First-principles data

When a nearest-neighbor Be_Ga–V_Ga pair in beta-gallia (space group C2/m) (charge -1, spin 1/2, on the Ga site with 4 O at a mean 1.84 Å and the Ga site with 6 O at a mean 2.00 Å, about C1 symmetry, nucleus: Ga with 6 O at 1.89 to 2.20 Å, 2.2 Å from the atom with the most spin) is calculated with PBEsol on HSE06 geometries (remark: this charge is never the stable one; the ground state is unsure), the CQ(⁶⁹Ga) is 13.4 MHz and the Voronoi spin population of the atom is 0.001 electrons. We ran r²SCAN+rVV10 on the reaction Hf* + 4 F* + 2 CF3COOH(g) → Hf vacancy + HfF2(CF3COO)2(g) + 2 HF(g) at a top Hf atom (originally bonded to 6 F; already out on the surface, 6.3 Å from its lattice site) on fluorinated monoclinic HfO2(-111), with 18.3 F per nm² (in a rebuilt form of the surface, 1.31 nm² cell) (remark: this method missed its lab check on which materials etch; the surface has many rebuilt forms, and lower ones may exist; the surface is metastable, as it has a lower form) and found that its overall reaction energy, normalized per atom removed is 2.96 eV. When CH3CH(CH3)OH(a) → CH3CH(CH3)O(a) + H(a) on the Ru(0001) surface with a preadsorbed fluorine density of 11.8 atoms/nm² (supercell area of 1.02 nm²) is calculated with rev-vdW-DF2, the O-H separation at the saddle point for the dissociating bond is 1.55 Å, the absolute value of the transition-state imaginary frequency, frozen slab is 1218 1/cm, the total net Bader charge of the adsorbed species in the TS geometry is 0.01 e and the zero-point energy contribution to the forward activation barrier is -0.22 eV. We ran DFT-PBEsol on a random distribution of Ar on the Cu sublattice of copper (Cu) (space group Fm-3m) (2.9 for every 100 atomic sites of the perfect crystal) (remark: the lattice partly rebuilt itself on relaxing; a cell changed shape, which a film might not allow) and found that its DOS at EF is 0.30 states/(eV atom). When the TaH3F2···AlH2F product complex formed by gas-phase ligand exchange between TaH2F3 and AlH3 (singlet spin state) is calculated with PBE0-D3(BJ)//ωB97X-D3(BJ) (remark: not checked against measurements), the relative enthalpy at 298 K (vs. separated reactants) is -153.5 kJ mol⁻¹. When a nearest-neighbor C_N–Ca_Al pair in aluminium nitride (AlN) (charge -1, spin 1/2, about C3v symmetry, nucleus: Al with 3 N at 1.89 to 1.90 Å and 1 C at 1.92 Å, 1.92 Å from the atom with the most spin, mean of 3 alike) is calculated with DFT-HSE06 (remark: the isotropic part lacks core polarization), the isotropic component of the aluminum-27 hyperfine interaction is -32.9 MHz and the b(²⁷Al) = (A∥ − A_iso)/2 is 1.16 MHz. We ran rev-vdW-DF2 on the band of the symmetric C-H stretch of CH3 bonded to N (2 modes per cell) at the reacting site before the step (O)2Hf(NEtMe)2* + H2O → (O)2Hf(NEtMe)(OH)* + HNEtMe (earlier: Hf(NEtMe)4 binds at O-H and loses NEtMe as HNEtMe, then the grafted group loses NEtMe as HNEtMe to another O-H) on amorphous SiO2 slab bearing 4.1 OH per square nanometer of surface (1.5 nm² surface cell) (remark: one small patch, and a learned potential made the glass) and found that its mean length of the bonds involved in the stretch is 1.109 Å. When Si-H bond oxidation of SiF3-H by H2O2/HF in water (multi-step oxidation pathway, 3 extra explicit waters, 1 mol L⁻¹ pre-associated etchant) is calculated with PBE0-D3(BJ)/SMD//B3LYP-D4 (remark: this method missed its lab check), the maximum Gibbs energy rise from the reactants or any minimum to a later transition state at 25 °C is 62.8 kJ mol⁻¹ and the log10 of the pseudo-first-order Eyring rate constant per bond in s⁻¹ at 25 °C and 1 mol/L preassociated etchant is 1.8.